{"formula": "step MoF₅* + Si* → MoF₄* + SiF* on Mo(110) with a preadsorbed Si coverage of 10.7 nm⁻²", "case": "1.12 nm² cell", "xc": "RPBE//rev-vdW-DF2", "remark": "a ligand has nearly left the adsorbed molecule; an adsorbed state may be short-lived; the surface itself rearranges; the path may rise further; only an estimate, as no saddle converged", "E_a relative to separately adsorbed reactants [eV]": 1.38}
{"formula": "the reaction CH3CH2C(O)CHCCCH* + O* → CH2CH2C(O)CHCCCH* + OH* on Ir(100)", "xc": "RPBE//rev-vdW-DF2", "remark": "a lower path, on which other bonds change too, may exist", "E_a relative to separately adsorbed reactants [eV]": 1.62}